Within r2SCAN meta-GGA, PbMg2SeTe2 [P3m1, trigonal] is found to have an atomic volume of 34.7 A^3/atom.
Within r2SCAN+D3(BJ), TaW3Se8 [Pmm2, orthorhombic] is found to have an atomic volume of 20.9 A^3/atom.
Hg3SbI3 [Pm, monoclinic] was studied in PET-OMAD-S (machine-learned potential), where its atomic volume equals 39.7 A^3/atom.
PdNiIn2Bi [P3m1, trigonal] was studied in DFT (PBEsol), where its atomic volume equals 20.2 A^3/atom.
Within DFT-LDA, B3AlNP3 [Amm2] is found to have an atomic volume of 11.6 A^3/atom.
Cu2ZnGaTe4 [I-4, tetragonal] (+0.5% strain applied along the [100] axis) was studied in HSE06 hybrid DFT, where its atomic volume equals 27.3 A^3/atom.
Mg2CuGaSe4 [C2, monoclinic] was studied in PET-MAD-S 1.6 (machine-learned potential), where its atomic volume equals 24.1 A^3/atom.
Within PET-OMat-S (machine-learned potential), Ta7Ru [I4/mmm, tetragonal] is found to have an atomic volume of 17.6 A^3/atom.